First-principles data

## Au1 Ir2 La6 Te3 (C2/m), iridium-193 Mössbauer spectra
r2SCAN+rVV10 results
isomer shift against Ir metal (Ir): 3.69 mm/s

## Ga1 Ir1 Mn1 O6 (C2/c), iridium-193 Mössbauer spectra
r²SCAN results
isomer shift against Ir metal (Ir): 0.50 mm/s